When Cu₅Ag₂ (No. 166) is calculated with r2SCAN, the volume is 13.3 Å³/atom.